Calculated properties

formula & space group & theory & density ρ [g/cm^3] & cohesive energy of the solid [eV per atom] & N(E$_F$) [per eV per atom] \\
\hline
orthorhombic LiNiCrO$_4$ & No. 74 & r2SCAN & 4.53 & 4.84 & 0.322 \\